MgZnTe2 [I-42d]
functional: r2SCAN+rVV10
average QTAIM atomic volume of Mg: 7.6 Å3
average QTAIM atomic volume of Zn: 17.0 Å3
average QTAIM atomic volume of Te: 49.1 Å3

Cs3RbMn2I8 [P-3m1]
functional: r2SCAN+U+rVV10
average QTAIM atomic volume of Cs: 45.5 Å3
average QTAIM atomic volume of Rb: 26.8 Å3
average QTAIM atomic volume of Mn: 16.3 Å3
average QTAIM atomic volume of I: 60.6 Å3